Calculated properties

[binary-encounter-Bethe (BEB) theory on G0W0 levels//ωB97X-D3(BJ)] gaseous Te(OH)(OiPr), name: hydroxo(isopropoxo)tellurium (remark: not checked against measurements): energy of the electron-impact ionisation cross-section maximum = 73 eV
[HISS] interstitial H near the SiO₂/Si₀.₅Ge₀.₅(001) interface, with the Si₀.₅Ge₀.₅ strained to Si, 0.4 Å deep in the amorphous SiO₂ measured from interface #2, number of Si bonds 1 for charge +1 e and 1 for charge -1 e (remark: one site in one model; includes a wider rearrangement of the stack; its rebonding leaves an atom further out short of a bond; its depth differs with its charge; the same calculation in HSE06 missed its lab check): Et − Ev (+1/0), Si₀.₅Ge₀.₅ = 0.45 eV
[r²SCAN] amorphous gallium-zinc oxide (1:2 Ga:Zn), Ga atom (bonded to 4 O; 3.44 Å from the defect) at interstitial H (charge -1; as a hydroxyl; nearest metals Zn at 2.4 Å, Zn at 2.5 Å, Zn at 2.6 Å, Zn at 2.6 Å and Ga at 3.2 Å) (remark: not checked against measurements; a learned potential made the glass; metals trap two of the electrons, and in HSE06 such forms are almost never as stable as charge +1; includes a lasting rearrangement of the glass; without the cell's charged background, about 0.2 eV higher per unit of positive charge; with the core hole its sign may differ): initial-state ΔBE(Ga 1s) vs. the Ga mean in the defect-free film = -0.18 eV, initial-state ΔBE(Ga 1s) vs. the same atom without the defect = -0.30 eV
[r2SCAN+rVV10] ferroelectric Pca2_1 ZrO₂(111) film sandwiched between Ru(0001) electrodes under short-circuit conditions, 6 cation planes thick, hcp Ru strained to fit the film, abrupt single-domain model, polarization counted from cubic fluorite, polarized from bottom to top, with one O vacancy just under cation plane 2 from the bottom (by its place in the cubic fluorite), on a site that is threefold in the bulk, one per 46 Å², neutral cell, planes counted from the interface that the polarization points away from (remark: not checked against measurements; the defect may be spread over several sites): local density of states at the Fermi energy in cation plane 1 = 0.14 per eV per cation, local density of states at the Fermi energy in cation plane 2 = 0.0064 per eV per cation, local density of states at the Fermi energy in cation plane 3 = 0.00025 per eV per cation, local density of states at the Fermi energy in cation plane 4 = 0.00035 per eV per cation, local density of states at the Fermi energy in cation plane 5 = 0.0062 per eV per cation, local density of states at the Fermi energy in cation plane 6 = 0.13 per eV per cation